SevenNet-0 (machine-learned potential) predicts that GeSi3 in P3m1 (-1% biaxial strain in the (10-10) plane) has a lowest optical phonon frequency at Γ (imaginary shown as negative) of 113.3 cm^-1. GGA-PBEsol predicts that L12 MgAg3 in Pm-3m, #221 (+0.5% biaxial strain in the (001) plane) has a lowest optical phonon frequency at Γ (imaginary shown as negative) of 105.5 cm^-1. MACE-MPA-0+D3(BJ) (machine-learned potential) predicts that BaAl2SnO6 in R32, #155 has a lowest optical phonon frequency at Γ (imaginary shown as negative) of -219.8 cm^-1. EAM (force field) gives Ti2AgAl5 in P2, #3 a lowest optical phonon frequency at Γ (imaginary shown as negative) of 72.28 cm^-1. PW91 gives ordered Mg0.5Cd0.25Zn0.25O in P4/mmm, #123 (-1.5% biaxial strain in the (100) plane, other dimensions held) a lowest optical phonon frequency at Γ (imaginary shown as negative) of 120.0 cm^-1. MACE-MPA-0 (machine-learned potential) gives ordered Mg0.5Cd0.25Zn0.25S in Cm, #8 a lowest optical phonon frequency at Γ (imaginary shown as negative) of 52.37 cm^-1. GGA-PBEsol predicts that GeSi5 in I-4m2 (-1.5% biaxial strain in the (110) plane) has a lowest optical phonon frequency at Γ (imaginary shown as negative) of 103.1 cm^-1. PET-OMAD-S (machine-learned potential) gives YGa2Al3N6 in P3m1, #156 a lowest optical phonon frequency at Γ (imaginary shown as negative) of 22.10 cm^-1. GGA-PBEsol gives ordered In0.5Ga0.5Sb in P3m1, #156 (+1% biaxial strain in the (0001) plane) a lowest optical phonon frequency at Γ (imaginary shown as negative) of 31.70 cm^-1. GGA-PBE gives ordered Sc0.5In0.5N in R-3m, #166 (+2% biaxial strain in the (0001) plane) a lowest optical phonon frequency at Γ (imaginary shown as negative) of 115.9 cm^-1 and a mean clamped-ion dielectric constant of 9.560. SevenNet-0 (machine-learned potential) gives Sr2LaTaO6 in Pmm2, #25 a lowest optical phonon frequency at Γ (imaginary shown as negative) of -59.00 cm^-1. GGA-PBE predicts that AlTaO4 in Cmmm (+3.6% shear strain between [100] and [001]) has a lowest optical phonon frequency at Γ (imaginary shown as negative) of 92.84 cm^-1.